| Crystal | Symmetry | Case | Functional | Remark | Result | experiment |
|---|---|---|---|---|---|---|
| Bi<sub>2</sub>O<sub>3</sub> | R-3c | (0001) surface plane, thickness t = 4.6 Å | HSE06@PBE | - | calculated band gap 2.9 eV | Bi2O3 (phase not stated): band gap 2.8 eV (n-type) |
| LaCu<sub>2</sub> | P6/mmm | neutral lanthanum-site vacancy (V<sub>La</sub>), La-rich limit, 36-atom supercell | PBEsol | - | formation energy 3.5 eV | - |
| Al<sub>3</sub>Cu | Pm-3m | - | EAM (force field) | - | shear modulus (Hill average) 75.33 GPa; Young's modulus (Hill average) 198.9 GPa; energy of mixing from Al and Cu in the Fm-3m structure -120.1 meV/atom; Poisson's ratio (Hill average) 0.320; longitudinal speed of sound in a polycrystal 8.071 km/s; transverse speed of sound in a polycrystal 4.150 km/s | - |
| AlGa<sub>5</sub>Se<sub>6</sub> | - | 2D sheet | PBE0@PBE | - | calculated band gap 3.4 eV | - |
| ScZnAlO4 | R3m | In substituting for Sc, 1 in 4 | LDA | - | substitution energy 5.3 eV | - |
| ordered GeS<sub>0.5</sub>Te<sub>0.5</sub> | Cm | (010) surface plane, thickness t = 4.0 Å | HSE06 | - | calculated band gap 1.7 eV | - |
| Sb2SSeTe | R3m | sheet, 2 layers | HSE06@PBE | - | calculated band gap 0.9 eV | - |
| B2 YCu | - | (110) surface plane, thickness t = 9.8 Å | PBE | - | mean distance to the nearest neighbour 2.856 Å; distance between the film's outermost nuclei 7.473 Å; shortest distance between two atoms 2.837 Å | - |
| ordered Sn<sub>0.5</sub>Ge<sub>0.5</sub> | P4/nmm | arsenic-on-germanium substitution (As<sub>Ge</sub>), 1/16 substitution | PBEsol | doubtful: it includes the strain energy of another functional's geometry | substitution energy -0.3 eV | - |
| TiNbRu<sub>4</sub>Al<sub>2</sub> | R-3m | (11-20) surface plane, thickness t = 10.7 Å | PBEsol | - | mean distance to the nearest neighbour 2.563 Å; distance between the film's outermost nuclei 8.725 Å; shortest distance between two atoms 2.502 Å | - |
| NbMo | Cmmm | (100) surface, 6.5 Å film | PBE | - | mean distance to the nearest neighbour 2.650 Å; distance between the film's outermost nuclei 4.761 Å; shortest distance between two atoms 2.628 Å | - |
| Ca<sub>2</sub>Pd<sub>2</sub>In | C2/c | - | LDA | - | formation energy -0.8 eV per atom | - |